First-principles data

Compound, Theory, Remark, Thermodynamic threshold (T = 0 K) [eV]
reaction CoCl2(OH)(g) + e⁻ → CoCl2⁺(g) + OH⁻(g) + e⁻, ωB97M-V//ωB97X-D3(BJ), not checked against measurements, 10.84